{"formula": "Ge2SiC", "sg": "#8", "case": "+4.5% strain along [001], no Poisson relaxation", "xc": "DFT (r2SCAN)", "⟨dNN⟩ [Å]": 2.100, "shortest center-to-vertex distance in the Si coordination polyhedron [Å]": 1.944, "longest Si bond length in the first coordination shell [Å]": 2.525}
{"formula": "Hf2ZrTiN4Br4", "case": "sheet, +2.25% biaxial strain in its plane", "xc": "DFT (r2SCAN)", "⟨dNN⟩ [Å]": 2.296, "z_max − z_min of the atomic positions [Å]": 5.702, "shortest center-to-vertex distance in the N coordination polyhedron [Å]": 2.015, "longest N bond length in the first coordination shell [Å]": 2.202}
{"formula": "KZnLaH6", "sg": "P3m1", "case": "+1.5% shear strain between [0001] and [1-100]", "xc": "DFT (PBEsol)", "⟨dNN⟩ [Å]": 1.960, "shortest center-to-vertex distance in the H coordination polyhedron [Å]": 1.784, "longest H bond length in the first coordination shell [Å]": 1.845}
{"formula": "PbAg2ZrTe4", "sg": "#35", "case": "lattice fixed to that of BaAg2ZrTe4", "xc": "DFT (PBE)", "⟨dNN⟩ [Å]": 2.832, "⟨d⟩ from the Pb site to its 10 NNs [Å]": 3.553}
{"formula": "CrAsO4", "sg": "I-4", "xc": "DFT (PBE)", "remark": "doubtful", "⟨dNN⟩ [Å]": 1.744}
{"formula": "MoPtSe2Te2", "case": "sheet", "xc": "DFT (r2SCAN)", "remark": "doubtful: a missing or small moment may come from starting with too little spin, or none", "⟨dNN⟩ [Å]": 2.558, "z_max − z_min of the atomic positions [Å]": 3.464, "length of lattice vector a [Å]": 3.599, "b lattice parameter [Å]": 6.300, "⟨d⟩ from the Mo site to its 8 NNs [Å]": 2.747}
{"formula": "MoTe2", "case": "sheet", "xc": "DFT (PBEsol)", "⟨dNN⟩ [Å]": 2.701, "z_max − z_min of the atomic positions [Å]": 3.603, "length of lattice vector a [Å]": 3.485, "⟨d⟩ from the Te site to its 3 NNs [Å]": 2.701}
{"formula": "BaSrHfZrO6", "sg": "#47", "case": "lattice fixed to that of BaSrHfTiO6", "xc": "DFT (PBE)", "⟨dNN⟩ [Å]": 2.203, "⟨d⟩ from the Zr site to its 6 NNs [Å]": 2.044}
{"formula": "ordered AlP0.875As0.125", "sg": "#160", "case": "+1.5% equibiaxial strain in (0001), other strain components zero", "xc": "DFT (PBE)", "⟨dNN⟩ [Å]": 2.402, "shortest center-to-vertex distance in the As coordination polyhedron [Å]": 2.457, "longest As bond length in the first coordination shell [Å]": 2.488}
{"formula": "zinc pyroarsenate (Zn2As2O7)", "sg": "#12", "case": "lattice fixed to that of Cd2As2O7", "xc": "DFT (PBE)", "⟨dNN⟩ [Å]": 1.835, "⟨d⟩ from the Zn site to its 6 NNs [Å]": 2.291}
{"formula": "ordered Si0.5Ge0.25Sn0.25", "sg": "#51", "case": "+1.6% strain along [100], no Poisson relaxation", "xc": "DFT-LDA", "⟨dNN⟩ [Å]": 2.450, "shortest center-to-vertex distance in the Si coordination polyhedron [Å]": 2.397, "longest Si bond length in the first coordination shell [Å]": 2.426}
{"formula": "InAlP2", "sg": "P-4m2", "case": "+2% uniaxial strain along [001], other dimensions held", "xc": "DFT (PBEsol)", "⟨dNN⟩ [Å]": 2.437, "shortest center-to-vertex distance in the P coordination polyhedron [Å]": 2.402, "longest P bond length in the first coordination shell [Å]": 2.542}
{"formula": "Ru2Ir5Co5", "sg": "#156", "case": "+3% equibiaxial strain in (10-10), other strain components zero", "xc": "DFT (PBEsol)", "⟨dNN⟩ [Å]": 2.584, "shortest center-to-vertex distance in the Co coordination polyhedron [Å]": 2.504, "longest Co bond length in the first coordination shell [Å]": 2.737}
{"formula": "K2NaCl3", "sg": "#139", "case": "-3% equibiaxial strain in (001), other strain components zero", "xc": "DFT (PBE)", "⟨dNN⟩ [Å]": 2.955, "shortest center-to-vertex distance in the Na coordination polyhedron [Å]": 2.902, "longest Na bond length in the first coordination shell [Å]": 3.005}
{"formula": "ordered CoAl0.5Ga0.5", "sg": "#225", "case": "lattice fixed to that of Co2MnGa", "xc": "DFT (PBEsol)", "⟨dNN⟩ [Å]": 2.439, "⟨d⟩ from the Al site to its 8 NNs [Å]": 2.439}
{"formula": "PdFe2Co", "sg": "P-6m2", "case": "on the lattice of MnFe2Co", "xc": "DFT (PBE)", "⟨dNN⟩ [Å]": 2.391, "⟨d⟩ from the Pd site to its 12 NNs [Å]": 2.512}
{"formula": "TeN2", "sg": "#194", "case": "lattice fixed to that of WN2", "xc": "DFT (PBEsol)", "⟨dNN⟩ [Å]": 1.550, "⟨d⟩ from the Te site to its 6 NNs [Å]": 2.126}
{"formula": "In2O2BrI", "sg": "P4mm", "case": "on the lattice of Bi2O2BrI", "xc": "PBE+D3(BJ)", "⟨dNN⟩ [Å]": 2.585, "⟨d⟩ from the In site to its 4 NNs [Å]": 2.218}
{"formula": "WMoO6", "case": "sheet, +0.8% biaxial strain in its plane", "xc": "DFT (PBEsol)", "remark": "doubtful", "⟨dNN⟩ [Å]": 1.768, "shortest center-to-vertex distance in the W coordination polyhedron [Å]": 1.684, "longest W bond length in the first coordination shell [Å]": 2.068}
{"formula": "ordered Rb3P0.5As0.5", "sg": "#187", "case": "lattice fixed to that of K6PAs", "xc": "DFT (PBE)", "⟨dNN⟩ [Å]": 3.373, "mean first-shell distance ⟨R⟩ for the Rb site [Å]": 3.672}
{"formula": "rock-salt ZnO", "sg": "Fm-3m", "case": "+1.5% shear strain between [110] and [001]", "xc": "DFT (PBE)", "⟨dNN⟩ [Å]": 2.169, "shortest center-to-vertex distance in the O coordination polyhedron [Å]": 2.169, "longest O bond length in the first coordination shell [Å]": 2.169}
{"formula": "TiNbSi2", "sg": "#47", "case": "+3% strain along [010], no Poisson relaxation", "xc": "DFT-LDA", "⟨dNN⟩ [Å]": 2.609, "shortest center-to-vertex distance in the Nb coordination polyhedron [Å]": 2.609, "longest Nb bond length in the first coordination shell [Å]": 2.934}
{"formula": "Sn2HfGeSi2N8", "sg": "#8", "case": "+1.6% strain along [001], no Poisson relaxation", "xc": "DFT (PBEsol)", "⟨dNN⟩ [Å]": 1.910, "shortest center-to-vertex distance in the Hf coordination polyhedron [Å]": 2.090, "longest Hf bond length in the first coordination shell [Å]": 2.255}
{"formula": "SnSi5Ge6", "sg": "#5", "case": "+3% strain along [010], no Poisson relaxation", "xc": "DFT (PBEsol)", "⟨dNN⟩ [Å]": 2.443, "shortest center-to-vertex distance in the Sn coordination polyhedron [Å]": 2.612, "longest Sn bond length in the first coordination shell [Å]": 2.626}